formula & symmetry & functional & result \\
\hline
Pt5Zn & C2/m & r2SCAN meta-GGA & interband ε2 (3 eV) 11; interband ε2 (5 eV) 5.4 \\
Ti2InC & R3m & r2SCAN meta-GGA & interband ε2 (3 eV) 15; interband ε2 (5 eV) 11 \\
LaPd2Zn3 & P6/mmm & r2SCAN meta-GGA & interband ε2 (3 eV) 8.7; interband ε2 (5 eV) 7.2 \\
ZrCu5 & P6/mmm & r2SCAN meta-GGA & interband ε2 (0.5 eV) 74; interband ε2 (0.75 eV) 61; interband ε2 (1 eV) 48; interband ε2 (1.25 eV) 37; interband ε2 (1.5 eV) 23; interband ε2 (2 eV) 19 \\
Sc2CoGa & Fm-3m & r2SCAN meta-GGA & interband ε2 (3 eV) 14; interband ε2 (5 eV) 8.8 \\
Zr7Ag & Fm-3m & r2SCAN meta-GGA & interband ε2 (3 eV) 14; interband ε2 (5 eV) 6.0 \\
Sr2LaYS4 & P2/m & r²SCAN+rVV10 & interband ε2 (0.5 eV) 2.0; interband ε2 (0.75 eV) 6.0; interband ε2 (1 eV) 4.4; interband ε2 (1.25 eV) 1.9; interband ε2 (1.5 eV) 1.0; interband ε2 (2 eV) 1.0 \\
Sc2ZrGa3 & Cmmm & r2SCAN meta-GGA & interband ε2 (3 eV) 16; interband ε2 (5 eV) 7.7 \\